CuAl2 [I4/mcm, no. 140], Mo on the Cu site
functional: r2SCAN + defect scattering theory
remark: not checked against measurements
direction-averaged residual resistivity per atomic percent in the dilute limit: 18.3 μΩ cm per at.%
a-axis residual resistivity per atomic percent in the dilute limit: 18.7 μΩ cm per at.%
dilute-limit defect resistivity per at.% for current along c: 17.6 μΩ cm per at.%

fluorite-type CoSi2, Li on the Co site
functional: DFT-PBEsol
remark: not checked against measurements
diagonal component of the isotropic elastic dipole tensor, P11 = P22 = P33 (positive for lattice expansion): 4.1 eV